First-principles data

| Crystal | Symmetry | System | Method | Remark | Result |
|---|---|---|---|---|---|
| theta-Al2O3 | C2/m | vacancy–gallium defect pair (V_O–Ga_Al), charge -1, spin 1/2, on the Al site with 4 O at a mean 1.77 Å and the O site with 3 Al at a mean 1.79 Å, about C1 symmetry, nucleus: Ga with 3 O at 1.91 to 1.99 Å and 1 Al at 2.42 Å, part of the defect, 3.11 Å from the atom with the most spin | DD-PBE0 on HSE06 geometries | - | ⁶⁹Ga nuclear quadrupole coupling eQV_zz/h -49.9 MHz; integrated spin magnetization in the atom's Voronoi volume 0.165 electrons |
| beta-Ga2O3 | C2/m | chlorine–calcium defect pair (Cl_O–Ca_Ga), charge +2, spin 1, on the Ga site with 4 O at a mean 1.84 Å and the O site with 3 Ga at a mean 1.91 Å, about C1 symmetry, nucleus: Ga with 4 O at 1.81 to 1.89 Å, 1.89 Å from the atom with the most spin | r2SCAN on HSE06 geometries | - | ⁶⁹Ga nuclear quadrupole coupling eQV_zz/h 31.2 MHz; integrated spin magnetization in the atom's Voronoi volume -0.005 electrons |
| hexagonal GaN | - | phosphorus–iron defect pair (P_N–Fe_Ga), charge -1, spin 2, about Cs symmetry, nucleus: Ga with 4 N at 1.91 to 1.96 Å, 3.14 Å from the atom with the most spin, mean of 2 alike | HSE06 | - | ⁶⁹Ga nuclear quadrupole coupling eQV_zz/h -12.5 MHz; ηQ 0.39; integrated spin magnetization in the atom's Voronoi volume 0.008 electrons; spin-up minus spin-down s occupation in the atom's PAW sphere 0.003 electrons; site-projected net spin of p character (PAW sphere) 0.003 electrons; atomic d spin population ρd (PAW sphere) 0.003 electrons |
| monoclinic InGaZnO4 | P2/m | fluorine–tungsten defect pair (F_i–W_In), Ga and Zn ordered in rows, charge +1, spin 1/2, on the In site with 6 O at a mean 2.19 Å, about Cs symmetry, nucleus: Ga with 5 O at 1.86 to 2.09 Å, 3.64 Å from the atom with the most spin | DD-PBE0 on HSE06 geometries | sensitive to the k-mesh | ⁶⁹Ga nuclear quadrupole coupling eQV_zz/h 23.3 MHz; integrated spin magnetization in the atom's Voronoi volume 0.001 electrons |
| ordered Hf0.5Zr0.5O2 | Pc | tungsten–gallium defect pair (W_Hf–Ga_Hf), polar orthorhombic phase, Hf and Zr in alternate (001) planes, charge -1, spin 1, about C1 symmetry, nucleus: Ga with 5 O at 1.94 to 2.09 Å, part of the defect, 3.65 Å from the atom with the most spin | DD-PBE0 on HSE06 geometries | - | ⁶⁹Ga nuclear quadrupole coupling eQV_zz/h 9.02 MHz; integrated spin magnetization in the atom's Voronoi volume 0.006 electrons |
| low quartz (SiO2) | - | phosphorus–gallium defect pair (P_Si–Ga_Si), charge +1, spin 1/2, about C1 symmetry, nucleus: Ga with 4 O at 1.75 to 1.92 Å, part of the defect, 1.92 Å from the atom with the most spin | PBEsol on HSE06 geometries | HSE06, which gave the structure, may spread the hole too far; the sign means little, as η is near 1 | ⁶⁹Ga nuclear quadrupole coupling eQV_zz/h -38.5 MHz |